First-principles data

## colquiriite-type FeCaLiF6
hybrid DFT (HSE06) results
remark: the magnetic order is undecided
largest atomic moment: 4.13 μB
magnetisation: 0.00 T
lead of parallel spins over the best other order: 0.0 meV per magnetic atom

## cobalt niobium sulfide (CoNb4S8) (P63/mmc)
r2SCAN+rVV10 results
largest atomic moment: 1.97 μB
magnetisation: 0.00 T
size of the spin polarisation at Fermi level: 0.00 %
lead of parallel spins over the best other order: -32 meV per magnetic atom

## titanium iron arsenide (TiFeAs) (P-62m)
DFT (r2SCAN) results
largest atomic moment: 2.19 μB
magnetisation: 0.00 T
size of the spin polarisation at Fermi level: 0.00 %
lead of parallel spins over the best other order: -85 meV per magnetic atom

## manganese tin oxide (Mn2Sn3O8) (P63mc)
hybrid DFT (HSE06) results
largest atomic moment: 4.22 μB
magnetisation: 0.00 T
lead of parallel spins over the best other order: -11 meV per magnetic atom